First-principles data

HSE06 hybrid DFT gives Ni3Fe (space group Pmmm) a calculated bandgap energy of 0.00 eV.

r2SCAN meta-GGA predicts that Cd3Y3RhCuZn (space group P-62c) has a calculated bandgap energy of 0.00 eV.

GGA-PBEsol gives Y$_4$In$_3$BN$_8$ (space group #156) a calculated bandgap energy of 0.20 eV.

OFR2 gives the indium oxide In$_4$O$_3$ (space group #139) a calculated bandgap energy of 0.00 eV.

mBEEF predicts that the strontium osmium iron selenide SrOsFeSe$_6$ (space group #162) (remark: not the ground state) has a calculated bandgap energy of 0.00 eV.

HSE12 gives C$_{12}$H$_{10}$Cl$_2$HgN$_2$O$_4$ (space group #2) (at 2 GPa) a calculated bandgap energy of 3.54 eV.

HSE06 hybrid DFT predicts that the lanthanum copper germanide LaCuGe (space group #187) has a calculated bandgap energy of 0.00 eV.

HSE06 hybrid DFT gives the Zr-Ag-Al compound ZrAgAl (space group #189) a calculated bandgap energy of 0.00 eV.